Simulation summary

Calculations on a nanosheet of rhombohedral SiSbSe3 [R-3] (N = 2 layers) with rVV10 yield a directional harmonic mean hole mass ⟨1/mh*⟩⁻¹ of 0.729 m_e. Calculations on tetragonal BaMgAu2Ga [I-4m2] with PBEsol yield a bulk modulus B0 of 61 GPa. Calculations on molybdenum on the magnesium site (Mo_{Mg}) in hexagonal magnesium diboride (1/8 substitution) with MACE-MPA-0 (machine-learned potential) yield an energy of substitution of -1.17 eV. With r²SCAN50, we obtain for Ra substituting for Cs in Cs2NaFeBr6 [I4/mmm] (1 in 6) (remark: not the ground state; doubtful: the cell's symmetry or starting geometry may have kept it from a lower structure) a computed largest Eg near the Fermi energy of 1.982 eV and a computed E_LUMO − E_HOMO of 0.000 eV.